Calculated properties

compound  space group  system  method  remark  result
monoclinic ZrO₂  -  carbon substitutional on oxygen, O site surrounded by 3 Zr atoms averaging 2.09 Å away, m_tot(q = +5) = 1 μB, m_tot(q = +4) = 0 μB, q = +5 not in its ground-state configuration  hybrid DFT (HSE06)  it has rearranged away from the named sites; one charge is never the lowest (negative U)  mass-weighted displacement ΔQ between the charge states (+5/+4) 4.48 amu^½ Å; largest displacement of an atom between the charge states (+5/+4) 0.62 Å
interstitial H atom near the interface of a GeO₂ layer on Ge(111)  -  2.2 Å from interface 1 in a-GeO₂, bonded to 1 O for q = +1 and to 1 O for q = -1  hybrid DFT (HSE06)  one site in one model; the H stays a proton, with its electrons on the stack's own atoms; this method missed its lab check  isotropic Ge-73 hyperfine coupling of the atom with the most spin (charge state 0) -318.6 MHz
CoTi  Pm3̄m  V_Ti–C complex, C neighbors: 2 Co + 4 Ti, one Co relocated (Co site → Ti site), incl. vacancy formation energy, μ(C) from CH₄ (reactant) and H₂ (product), μ(Ti) from elemental Ti  r2SCAN+rVV10 on rescaled r2SCAN geometries  not checked against measurements; run without spin, though r2SCAN and PBEsol would make the crystal ferromagnetic; the whole cell distorts, so it may depend much on the cell's size; the whole cell distorts around the lone vacancy, so it may depend much on the cell's size; a site further from the vacancy may bind it more  solution energy (without zero-point energy) 1.36 eV; solution energy (with zero-point energy from r2SCAN) 0.81 eV
Cu  Fm-3m  cleavage through a sheet of Ge on Cu sites in the (100) plane, 3.92 Ge per nm² or 1 per 4 primitive cells of the plane, neutral cell, cut between atomic planes 1.79 Å apart, with Ge on the relaxed surface after cleaving  DFT (r2SCAN)  -  work function (of the face with Ge) 4.53 eV
tetragonal BaTiO3  P4mm  Gd on Ti's site, in the growth that favours it most, with chemical potentials relative to the elements of -7.72 eV for Gd and -8.88 eV for Ti  r2SCAN with HSE06 band edges + a polaron self-interaction correction  the perfect host is probably unstable at 0 K; the guest's 4f shell is frozen; not checked against measurements  formation energy with Fermi level at valence band top (charge 0) 1.76 eV
Si-Si bond of SiF-Si at a corner of an H-terminated ten-atom silicon cluster (a (111) surface model), oxidized by H₂O₂ in the presence of HF in water  -  3 additional explicit water molecules, 1 M preassociated etchant, stepwise oxidation  PBE0-D3(BJ)/SMD//B3LYP-D4  this method missed its lab check; a structure keeps a stray imaginary mode  Gibbs energy of the intermediate relative to the separated reactants (adduct, 25 °C) 68.0 kJ/mol
Pd₂Si  P6̄2m  titanium substitutional on palladium, lowest-energy inequivalent site  DFT (r2SCAN)  not checked against measurements  solution energy (against bulk Ti and bulk Pd) 0.07 eV
reaction Mo(CH2CHCH2)Cp(CO)2* → Mo(CH2CHCH2)Cp(CO)* + CO* on Mo(321) precovered with 1.8 (Cp) per nm²  -  supercell area of 1.67 nm²  RPBE//rev-vdW-DF2  -  energy of the transition state relative to the gas-phase reactant -0.82 eV
Si₂N₂O  Cmc2₁  aluminum substitutional on silicon adjacent to antisite oxygen on the nitrogen sublattice, charge +1, spin 1/2, about C1 symmetry, nucleus: Al with 2 O at 1.67 to 1.85 Å and 2 N at 1.78 to 1.90 Å, part of the defect, 1.9 Å from the atom with the most spin  DD-PBE0 on HSE06 geometries  -  quadrupole coupling eQVzz/h of ²⁷Al -15.0 MHz; net spin on the atom (in its Voronoi cell) -0.005 electrons
clean monoclinic HfO₂(1̄11) surface  -  ligand transfer O* + MoF6 → O-MoF5* + F*, which hands F to a top Hf atom (originally bonded to 6 O), 1.31 nm² supercell  r2SCAN+rVV10  not checked against measurements; a halogen has also taken the site of a surface O  reaction energy (from the separated reactants to the product, at the best site found) -3.80 eV
elementary step NH₃* → NH₂* + H* on the Ir(111) surface precovered by 2.5 Me-amd nm⁻²  -  1.61 nm² cell, Me-amd: N,N'-dimethylacetamidinate  optB88-vdW//rev-vdW-DF2  the same calculation in rev-vdW-DF2 missed its lab check on clean surfaces' barriers; any barrier to entering the layer is left out  energy of the transition state relative to the gas-phase reactant 0.26 eV
gas-phase formation of W(HCOO)(CH₃)₅ and CH₄ from W(CH₃)₆ and HCOOH by protonolysis  -  -  transition-state theory with Eckart tunneling on ωB97M-V//ωB97X-D3(BJ)  this method missed its lab check on rates  log10 of the rate constant in cm³ molecule⁻¹ s⁻¹ (100 °C, high-pressure limit) -18.3; log10 of the rate constant in cm³ molecule⁻¹ s⁻¹ (200 °C, high-pressure limit) -17.9; log10 of the rate constant in cm³ molecule⁻¹ s⁻¹ (300 °C, high-pressure limit) -17.6; log10 of the rate constant in cm³ molecule⁻¹ s⁻¹ (400 °C, high-pressure limit) -17.3
Ge–Si oxidation reaction between ClO⁻ and the Ge(OH)₃–SiH₃ molecular cluster model of SiGe in aqueous solution  -  with 3 extra water molecules treated explicitly, 1 mol L⁻¹ etchant, oxidation via a multistep mechanism  LC-ωPBE-D3(BJ)/SMD//B3LYP-D4  this method missed its lab check  Gibbs energy of the reactant complex relative to the separated reactants (25 °C) 27.7 kJ/mol; Gibbs energy of the first transition state relative to the separated reactants (Si-O forms, 25 °C) 35.0 kJ/mol; Gibbs energy of the intermediate relative to the separated reactants (with the bond whole, 25 °C) 38.4 kJ/mol; Gibbs energy of the second transition state relative to the separated reactants (Ge-O forms, Ge-Si breaks and O-Cl breaks, 25 °C) 41.7 kJ/mol; Gibbs energy of the product complex relative to the separated reactants (25 °C) -408.6 kJ/mol
grain-boundary diffusion of Co along the (101̄1)[12̄10] symmetric tilt boundary of hcp Ru  -  -  DFT (r2SCAN)  this method missed its lab check  segregation energy from its most stable site in bulk Ru (negative if bound) -0.43 eV
CH₃ adsorbed on Rh(211) with a precoverage of 2.8 CH₂CHCH₂ nm⁻²  -  supercell area of 1.07 nm²  rev-vdW-DF2  this method missed its lab check on clean surfaces  adsorption energy (negative if bound) -2.00 eV; change in adsorption energy from the clean surface (positive if weaker) 0.42 eV
Mo₃Si  Pm3̄n  germanium substitutional on silicon, element-rich limits at μi = μi(pure element) or where a vacancy formation energy reaches zero, other compounds neglected  PBEsol on r2SCAN geometries  not checked against measurements  solution energy (Mo-rich, Ge from bulk Ge) -0.80 eV; solution energy (Si-rich, Ge from bulk Ge) 0.68 eV
gaseous NO  -  name: nitric oxide  binary-encounter-Bethe (BEB) theory on G0W0 levels//ωB97X-D3(BJ)  not checked against measurements  total electron-impact ionization cross section at 10 eV 0.0117 Å²; total electron-impact ionization cross section at 12 eV 0.0979 Å²; total electron-impact ionization cross section at 15 eV 0.220 Å²; total electron-impact ionization cross section at 20 eV 0.552 Å²; total electron-impact ionization cross section at 30 eV 1.46 Å²; total electron-impact ionization cross section at 50 eV 2.43 Å²
ScAl  Pm3̄m  vacancy-mediated migration of palladium, Al-site substitutional–vacancy pair, vacancy also on the Al site  optB86b-vdW on r2SCAN geometries  the same calculation in r2SCAN missed its lab check; the whole cell distorts, so it may depend on the cell's size; an upper bound  activation energy of diffusion at a fixed vacancy concentration 2.33 eV
WN  Pm3̄m  niobium interstitial  optB86b-vdW on r2SCAN geometries  not checked against measurements  solution energy (against bulk Nb) -0.96 eV
the gas-phase ligand exchange Ti(N(CH3)2)2Cl2 + Al(CH3)3 → Ti(N(CH3)2)2(CH3)Cl + Al(CH3)2Cl  -  -  ωB97M-V//ωB97X-D3(BJ)  not checked against measurements  reaction enthalpy at 298 K 17.8 kJ/mol; Gibbs energy of reaction at 100 °C and 1 bar 15.0 kJ/mol; Gibbs energy of reaction at 200 °C and 1 bar 13.8 kJ/mol; Gibbs energy of reaction at 300 °C and 1 bar 12.5 kJ/mol; Gibbs energy of reaction at 400 °C and 1 bar 11.1 kJ/mol
a-GaZnO (Ga:Zn = 1:2)  -  O atom (of a hydroxyl; neighbours Ga at 2.04 Å (which has 5 O), Zn at 2.08 Å (4 O); H at 0.979 Å; 0.98 Å from the defect) at interstitial H (charge +1; as a hydroxyl; nearest metals Ga at 2.4 Å, Zn at 2.5 Å, Zn at 2.6 Å, Zn at 2.8 Å and Ga at 2.9 Å), spectrum broadened by 1 eV, photon energies calibrated using the experimental ZnO peak  LAK with a full core hole on r2SCAN geometries  such values missed their lab check; a learned potential made the glass; includes a lasting rearrangement of the glass  onset of the O K-edge absorption (where the cross-section reaches 0.25 Mb) 533.49 eV; centroid of the O K-edge absorption (over 528 to 548 eV) 539.15 eV; peak energy of the O K-edge absorption (1st of 2 peaks) 535.4 eV; peak energy of the O K-edge absorption (2nd of 2 peaks) 537.4 eV
clean Ge(001)-2×1  -  reaction GeH3C4H9(g) → GeH2C4H9* + H* (dissociative adsorption) at the two atoms of one dimer (bare Ge and bare Ge), 2.56 nm² cell  r2SCAN+rVV10  -  Ge-Ge distance at the transition state (a bond that the reaction forms) 2.92 Å; H-Ge distance at the transition state (a bond that the reaction forms) 1.67 Å; Ge-H distance at the transition state (a bond that the reaction breaks) 1.86 Å; lower bound on the transition state's imaginary frequency 207 cm-1
rock-salt PbSe  -  molybdenum interstitial, μi = μi(pure element) for every species  r2SCAN+rVV10 with HSE06 band edges  a lower state may be missing; not checked against measurements  formation energy with Fermi level in mid gap 2.84 eV; most stable charge with Fermi level in mid gap 3 e
isolated Al adatom at the B-type step (triangular microfacet) on Mg(0001)  -  -  RPBE  the adatom is metastable, as it's lower once it enters or rearranges the surface  energy at the step's foot relative to the terrace -0.871 eV
V_O+F near the 4H-SiC(0001)/Al₂O₃ interface  -  depth 0.8 Å in a-Al₂O₃ from interface 1, on Si-face 4H-SiC (0001)  HISS  one site in one model; includes a wider rearrangement of the stack; not checked against measurements  passivation reaction energy (negative if exothermic) exchanging atoms with F2 molecules (Fermi level at mid-gap of 4H-SiC) -5.78 eV; passivation reaction energy (negative if exothermic) from HF, releasing 1/2 H2 (Fermi level at mid-gap of 4H-SiC) -2.74 eV
hydroxylated α-cristobalite SiO₂(101) (single silanols, 4.9 OH/nm²)  -  band of the Si-O stretch of OH bonded to Si (mixed with the bend of OH bonded to Si; motion of the slab's own bonds; 6 modes per cell) at the reacting site before the step O-H* + Mo(NtBu)2(NMe2)2 → O-Mo(NtBu)2(NMe2)* + HNMe2, 1.6 nm² surface cell  rev-vdW-DF2  -  mean length of the stretching bonds 1.645 Å
a-GaZnO (Ga:Zn = 1:5)  -  Ga atom (bonded to 4 O; 3.04 Å from the defect) at an O vacancy holding one H (charge +1; as H on metal; the missing O was bonded to 1 Ga and 3 Zn; nearest metals Zn at 1.7 Å, Zn at 2.1 Å, Zn at 2.2 Å, Ga at 3.0 Å and Zn at 3.4 Å)  DFT (r2SCAN)  such values missed their lab check; a learned potential made the glass  quadrupole coupling C_Q of ⁷¹Ga 24.6 MHz; field-gradient asymmetry η 0.25
γ-InSe (R3m) doped with P on 3.12% of the Se sites (5.3×10²⁰ cm⁻³)  -  layered bulk, q = 0 dopants in a periodic supercell, site adjacent to 3 In on the −z side of its layer, cell fixed at the host r2SCAN+rVV10 lattice, dopant site 3m, spin-orbit coupling not included  r2SCAN on r2SCAN+rVV10 geometries  the same calculation in HSE06 missed its lab check; another form is close in energy, and other methods may prefer it  theoretical change in the band gap on doping (between the host-like band edges) -0.072 eV
2H-MoSe2 (P63/mmc) with Fe on 4.17% of the Mo sites (6.7×10²⁰ cm⁻³)  -  bulk layered crystal, periodic array of neutral dopants, at the undoped r2SCAN+rVV10 lattice, site symmetry mm2, no spin-orbit coupling  TASK on r2SCAN+rVV10 geometries  not checked against measurements; another form is close in energy, and other methods may prefer it  theoretical mean energy of the second-lowest majority-spin impurity band in the gap (above the valence band edge) 0.50 eV; theoretical bottom of the second-lowest majority-spin impurity band in the gap (above the valence band edge) 0.42 eV; theoretical top of the second-lowest majority-spin impurity band in the gap (above the valence band edge) 0.57 eV; filling of the second-lowest majority-spin impurity band in the gap 0.0 %; share on Fe of the second-lowest majority-spin impurity band in the gap 23 %; share on Fe's neighbors of the second-lowest majority-spin impurity band in the gap 40 %
alpha-Al₂O₃  -  lanthanum substitutional on aluminum adjacent to a zirconium substitutional on aluminum, charge 0, spin 1/2, about C3 symmetry, nucleus: Al with 6 O at 1.83 to 2.00 Å, 2.89 Å from the atom with the most spin, mean of 3 alike  PBEsol on HSE06 geometries  the isotropic part lacks core polarization  isotropic ²⁷Al hyperfine coupling a 5.74 MHz; axial ²⁷Al hyperfine coupling b (A∥ = a + 2b) 0.46 MHz
amorphous phase of In-Ga-Zn-O with 2:1:1 cation stoichiometry  -  O atom (bonded to 4 In; 3.46 Å from the defect) at interstitial H (charge -1; as a hydroxyl; nearest metals In at 2.4 Å, Ga at 2.5 Å, In at 2.8 Å, In at 2.8 Å and In at 3.2 Å)  LAK on r2SCAN geometries  such values missed their lab check; a learned potential made the glass; it may ionize in a larger cell; metals trap two of the electrons, and in HSE06 such forms are almost never as stable as charge +1; includes a lasting rearrangement of the glass  quadrupole coupling C_Q of ¹⁷O 2.38 MHz
thermal MoF₅/SiH₃N(CH₃)₂ ALD of MoSi₂ on tetragonal MoSi₂(110) with Mo/Si termination  -  doses: 10 Pa for 2 s then 100 Pa for 10 s, with 5 s purges  a mean-field microkinetic model on rev-vdW-DF2 (worse than guessing on published processes)  this model missed its lab check; growth from the precursor alone may be false; some by-products' volatility is assumed; saturation is unsure, as dense layers rebuild the surface; by-products leave only because the model's crowding weakens their binding; self-limited growth, with solid C favoured; the amount may depend on the film's assumed reach  net Mo growth per cycle (300 °C) 2.2 atoms/nm²; net Si growth per cycle (300 °C) 4.4 atoms/nm²; net Mo growth per cycle (400 °C) 5.2 atoms/nm²; net Si growth per cycle (400 °C) 10 atoms/nm²